First-principles data

Within DFT (r2SCAN), an In atom (bonded to 5 O; 3.63 Å from the defect) at interstitial H (charge +1; as a hydroxyl; nearest metals Zn at 2.4 Å, Zn at 2.5 Å, Zn at 2.6 Å, In at 2.8 Å and In at 3.6 Å) in a-In–Ga–Zn–O with cation ratio In:Ga:Zn = 4:2:3 (remark: such values missed their lab check, which had only other elements; a learned potential made the glass; includes a lasting rearrangement of the glass) is found to have a QCC C_Q for In-115 of -127 MHz and an asymmetry parameter of the nuclear quadrupole interaction of 0.74.
Within DFT (r2SCAN), an In atom (bonded to 5 O; to 6 O without the defect; 2.68 Å from the defect) at an O vacancy (charge +2; the missing O was bonded to 2 In and 2 Zn; nearest metals In at 2.4 Å, Zn at 2.5 Å, Zn at 2.5 Å, In at 2.7 Å and Zn at 3.0 Å) in a-In–Ga–Zn–O with cation ratio In:Ga:Zn = 5:1:3 (remark: such values missed their lab check, which had only other elements; a learned potential made the glass) is found to have a QCC C_Q for In-115 of 202 MHz and an asymmetry parameter of the nuclear quadrupole interaction of 0.29.
An In atom (bonded to 6 O; 3.97 Å from the defect) at an O vacancy holding one H (charge -1; as H on metal; the missing O was bonded to 2 In and 2 Ga; nearest metals Ga at 1.8 Å, Ga at 2.3 Å, In at 2.5 Å, Zn at 3.4 Å and In at 3.5 Å) in amorphous InGaZnO4 quenched at 270 K/ps was studied in DFT (r2SCAN) (remark: such values missed their lab check, which had only other elements; a learned potential made the glass; the structure isn't a minimum in HSE06; it may ionize in a larger cell; metals trap two of the electrons, and in HSE06 such forms are almost never as stable as charge +1; includes a lasting rearrangement of the glass), where its QCC C_Q for In-115 equals 239 MHz and its asymmetry parameter of the nuclear quadrupole interaction equals 0.45.
Within LAK on r2SCAN geometries, an In atom (bonded to 6 O; 3.28 Å from the defect) at interstitial H (charge -1; as H on metal; nearest metals Ga at 1.7 Å, In at 2.0 Å, Ga at 2.7 Å, In at 3.3 Å and In at 3.3 Å) in amorphous In-Ga oxide (In:Ga = 1:1) (remark: such values missed their lab check, which had only other elements; a learned potential made the glass; usually not the lowest form at this charge; the sign means little, as η is near 1) is found to have a QCC C_Q for In-115 of 188 MHz.